Calculated properties

Calculations on LiF$_{2}$H [No. 166] with PBE yield a lowest ω$_{opt}$(Γ) (< 0 if imaginary) of 152.9 cm-1, a ⟨ε$_{∞}$⟩ of 1.902, a directionally averaged long-wavelength refractive index of 1.379 and a birefringence Δn (n$_{e}$ − n$_{o}$) of 0.101. In the lab, LiF2H (R-3m) shows a refractive index of 1.319 (at 589 nm, middle principal value).

Calculations on SnSrZr$_{2}$O$_{6}$ [No. 38] with vdW-DF2 yield a calculated minimum vertical band gap of 3.584 eV.

Calculations on zinc-blende MnN (+2% biaxial strain in the (110) plane, other dimensions held) with r2SCAN yield a lowest ω$_{opt}$(Γ) (< 0 if imaginary) of 488.2 cm-1.

Calculations on YSc4GaN6 [Cm] with PBEsol yield an atomic volume of 11.5 Å3/atom.

Calculations on orthorhombic Ti$_{3}$Sn (+2% uniaxial strain along [010]) with LDA yield an atomic volume of 17.1 Å3/atom.

With PBEsol, we obtain for MgZnO2 [P3m1] (at 5 GPa) (remark: without LO-TO splitting) a highest Γ-point phonon frequency of 571 cm-1.

With PBE+D3(BJ), we obtain for InSb$_{3}$Se$_{2}$Te$_{4}$ [No. 8] a shortest bond length from Se to its first coordination sphere of 2.777 angstrom and a longest Se bond length in the first coordination shell of 2.846 angstrom.

Calculations on CuMn$_{2}$O$_{3}$ [No. 139] with PBE yield an atomic volume of 10.4 Å3/atom.

With LDA, we obtain for rhombohedral boron subnitride B$_{13}$N$_{2}$ (at 16 GPa) a D(E) averaged from about 0.4 eV below to about 0.4 eV above E$_{F}$ of 0.172 states/eV per atom.

Calculations on 2H-SnS$_{2}$ [No. 164] (at 1.5 GPa) with PBE+D3(BJ) yield a static dielectric constant ε$_{0}$ of 16.2. Measurements on SnS2 (P-3m1) at ambient pressure find a static permittivity of 6.2 (along c, infrared reflectivity).

With PBE, we obtain for PbCdTe2 [P3m1] a m$_{e}$* of 0.33 m0.

With PET-OMat-S (machine-learned potential), we obtain for NaLuS$_{2}$ [No. 166] (remark: without LO-TO splitting) a highest Γ-point phonon frequency of 278 cm-1.

Calculations on OsNi$_{2}$Si [No. 225] with PBEsol yield a lowest ω$_{opt}$(Γ) (< 0 if imaginary) of 166.3 cm-1.

With PBEsol, we obtain for MoReS2Te2 [Imm2] an atomic volume of 21.3 Å3/atom.

Calculations on Li$_{2}$TaNbSe$_{6}$ [No. 83] with PET-OMat-S (machine-learned potential) yield an atomic volume of 23.5 Å3/atom.

Calculations on InGa$_{4}$P$_{5}$ [No. 82] with PBEsol0 yield a calculated minimum vertical band gap of 3.102 eV.

With LDA (VWN), we obtain for AuInCl$_{4}$ [No. 12] (remark: doubtful) a hole eff. mass (directional harmonic avg.) of 3.390 m0.

With PBEsol, we obtain for In$_{3}$AlGaSb$_{5}$ [No. 8] an average nearest-neighbor distance at the 4-coordinate Sb site of 2.757 angstrom.

With MEAM (force field), we obtain for MnCoNi6 [Pmm2] a bulk modulus B of 187 GPa.

Calculations on PbSiP2 [P3m1] (-0.5% biaxial strain in the (0001) plane) with PBE+D3(BJ) yield an atomic volume of 25.1 Å3/atom.

With PBEsol, we obtain for Pb3C5 [P3m1] a D(E) averaged from about 0.2 eV below to about 0.2 eV above E$_{F}$ of 0.304 states/eV per atom.

Calculations on Pb$_{3}$ZrTi$_{2}$O$_{9}$ [No. 6] (+3% shear strain between [100] and [010]) with r2SCAN yield a mean nearest-neighbor separation of 2.011 angstrom, a shortest bond length from Zr to its first coordination sphere of 1.970 angstrom and a longest Zr bond length in the first coordination shell of 2.409 angstrom.

Calculations on ScAlN$_{2}$ [No. 122] with PBE (remark: doubtful: it includes the strain energy of another functional's geometry) yield an enthalpy of formation of -1.43 eV/atom.

With MACE-MPA-0 (machine-learned potential), we obtain for MnRh$_{6}$Co [No. 187] (remark: without LO-TO splitting) a highest Γ-point phonon frequency of 227 cm-1.